First-principles data

r²SCAN+rVV10 gives a single Mo adatom on Ru(0001) with a quarter monolayer of S (remark: this method missed its lab check on metal adatoms; the added element's arrangement is assumed) an adatom adsorption energy E_ads (gas-phase atom as zero, negative if bound) of -4.889 eV.
DFT (r2SCAN) predicts that an O atom (bonded to 2 In, 1 Ga and 1 Zn; 2.65 Å from the defect) at an O vacancy holding one H (charge -1; as H on metal; the missing O was bonded to 2 In and 2 Zn; nearest metals In at 1.7 Å, Zn at 1.8 Å, In at 2.1 Å, Zn at 2.3 Å and Ga at 3.4 Å) in low-density non-crystalline InGaZnO₄ (mass density 5.24 g/cm³) (remark: such values missed their lab check; a learned potential made the glass; it may ionize in a larger cell; metals trap two of the electrons, and in HSE06 such forms are almost never as stable as charge +1; the sign means little, as η is near 1) has a ¹⁷O quadrupolar coupling constant C_Q of -2.03 MHz and an asymmetry parameter of the nuclear quadrupole interaction of 0.92.
DFT (PBEsol) gives the band of the Si-O stretch of OH bonded to Si (mixed with the bend of OH bonded to Si; motion of the slab's own bonds; the higher in wavenumber of 2 such; one mode per cell) at the reacting site after the step O-H* + HfCl4 → O-HfCl3* + HCl on amorphous SiO2 with 4.1 OH per nm² (1.5 nm² cell) (remark: not checked against measurements; one small patch, and a learned potential made the glass; the product may have lower forms) an infrared band strength per cell for out-of-plane polarisation of 18 km/mol.
r²SCAN+rVV10 predicts that Si-doped polar orthorhombic HfO₂ (Pca2₁) with Si on 6.25% of cation sites (single-domain (111) epitaxial film at -1% in-plane biaxial strain, single Hf₃₀Si₂O₆₄ SQS, 1 ∥ long axis, 3 ∥ polarization defined relative to the fluorite phase) (remark: not checked against measurements) has a piezoelectric constant e33 of -1.69 C/m2, a piezoelectric constant e31 of -1.80 C/m2, a piezoelectric constant e32 of -1.37 C/m2, a piezoelectric constant e15 of -0.34 C/m2 and a piezoelectric constant e24 of 0.92 C/m2.